{"compound": "Li4RhPdTl2", "space_group": "P-4m2", "method": "r2SCAN", "Tl 6p orbital occupancy per atom": 2.5, "mean energy of the filled thallium 6p states measured from the Fermi level [eV]": -2.32}
{"compound": "RbTlCl3", "space_group": "R-3", "method": "r2SCAN + SOC", "valence-band spin-splitting energy [meV]": 0.00, "k-linear spin-splitting coefficient of the valence band [eV Å]": 0.00, "spin splitting of the conduction band [meV]": 0.00, "spin-splitting parameter α of the conduction band [eV Å]": 0.00}
{"compound": "TiTaN", "space_group": "P3m1", "method": "r2SCAN", "Ti 3d orbital occupancy per atom": 2.7, "mean energy of the filled titanium 3d states measured from the Fermi level [eV]": -2.48, "Ta 5d orbital occupancy per atom": 3.7, "mean energy of the filled tantalum 5d states measured from the Fermi level [eV]": -2.91, "N 2p orbital occupancy per atom": 4.1, "mean energy of the filled nitrogen 2p states measured from the Fermi level [eV]": -6.19}
{"compound": "HfCo12B6", "space_group": "R-3m", "method": "r2SCAN", "density of states at the Fermi energy including spin-orbit interaction [per eV per atom]": 0.63, "cohesive energy Ec including the spin-orbit interaction [eV/atom]": 5.38}
{"compound": "C9H17NO3", "space_group": "P21", "method": "r2SCAN + SOC", "valence-band spin-splitting energy [meV]": 0.00, "spin splitting of the conduction band [meV]": 1}
{"compound": "TaV2Ga", "space_group": "P4/mmm", "method": "r2SCAN", "enthalpy of formation [eV/atom]": -0.24}
{"compound": "CaCo2In3", "space_group": "Cmcm", "method": "r2SCAN", "Co 3d orbital occupancy per atom": 7.8, "mean energy of the filled cobalt 3d states measured from the Fermi level [eV]": -2.24, "In 5s orbital occupancy per atom": 1.3, "mean energy of the filled indium 5s states measured from the Fermi level [eV]": -5.73, "In 5p orbital occupancy per atom": 2.4, "mean energy of the filled indium 5p states measured from the Fermi level [eV]": -3.12}
{"compound": "La2MnFeO6", "space_group": "C2/m", "method": "r2SCAN+U", "conduction-band effective mass [mₑ]": 2.00}
{"compound": "Pd2CuZn", "space_group": "Fm-3m", "method": "r2SCAN", "CIELAB lightness L*": 81, "CIE 1976 a* coordinate": 1, "colour coordinate b*": 5, "C*": 5}
{"compound": "Pd4PtAg5", "space_group": "P-1", "method": "r2SCAN", "4d-projected local density of states at the Fermi level per eV per palladium atom": 0.69, "5d-projected local density of states at the Fermi level per eV per platinum atom": 0.89, "4d-projected local density of states at the Fermi level per eV per silver atom": 0.060}
{"compound": "Rb6BaI8", "space_group": "Fm-3m", "method": "r2SCAN shifted to the HSE06 gap + SOC", "direct-transition absorption onset at α = 10 × 10⁴ cm⁻¹ [eV]": 5.27, "absorption coefficient at 589 nm from direct transitions [per μm]": 0.00, "η_max of an ideal 0.5 μm thick solar cell (direct transitions only) [%]": 0.0}
{"compound": "beta-BaP2O6", "method": "r2SCAN shifted to the HSE06 gap", "static refractive index n(0)": 1.63, "high-frequency dielectric constant": 2.66, "refractive index at 589 nm": 1.64, "Δn (long-wavelength limit)": 0.033, "optical anisotropy Δn (589 nm)": 0.035, "Abbe no.": 79, "experiment": "BaP2O6 (amorphous): refractive index 1.585 (at 589.3 nm, melt-quenched metaphosphate glass, nominal composition)"}
{"compound": "La3YRh8", "space_group": "R3m", "method": "r2SCAN", "CIELAB lightness L*": 82, "CIE 1976 a* coordinate": 6, "colour coordinate b*": 6, "C*": 8}
{"compound": "Sr2Pt3In5", "space_group": "Cmc21", "method": "r2SCAN", "4d-projected local density of states at the Fermi level per eV per strontium atom": 0.43, "5d-projected local density of states at the Fermi level per eV per platinum atom": 0.27, "5s-projected local density of states at the Fermi level per eV per indium atom": 0.073, "5p-projected local density of states at the Fermi level per eV per indium atom": 0.51}
{"compound": "Sr3Rh8B6", "space_group": "Fmmm", "method": "r2SCAN", "C_abs/V of a small sphere in water (400–700 nm) [μm²/μm³]": 17, "C_abs/V of a small sphere in water (700–1350 nm) [μm²/μm³]": 6.1}
{"compound": "Au5Sb", "space_group": "C2/m", "method": "r2SCAN", "5d-projected local density of states at the Fermi level per eV per gold atom": 0.11, "5s-projected local density of states at the Fermi level per eV per antimony atom": 0.069, "5p-projected local density of states at the Fermi level per eV per antimony atom": 0.65}